Computed values

We ran SevenNet-0 (machine-learned potential) on tetragonal ordered MgHf0.5Zr0.5O3 [I4/m] and found that its mean atomic volume is 12.7 Å³ per atom.
When CuPt-ordered In0.5Al0.5P is calculated with PBE+D3, the mean atomic volume is 23.1 Å³ per atom.